Simulation summary

Q: What does LAK on r2SCAN geometries give for an H atom (of a hydroxyl; nearest O at 0.970 and 2.50 Å; its O has Zn at 1.96 Å (which has 4 O), Ga at 2.08 Å (5 O), Zn at 2.31 Å (5 O)) at interstitial H (charge -1; as a hydroxyl; nearest metals Zn at 2.4 Å, Ga at 2.4 Å, Zn at 2.7 Å, In at 3.1 Å and In at 3.3 Å) in amorphous InGaZnO4 (a-InGaZnO4) (remark: such values missed their lab check, which had only other elements; a learned potential made the glass; metals trap two of the electrons, and in HSE06 such forms are almost never as stable as charge +1; includes a lasting rearrangement of the glass)?
A: The ²H C_Q is 0.292 MHz and the electric-field-gradient (EFG) asymmetry η is 0.01.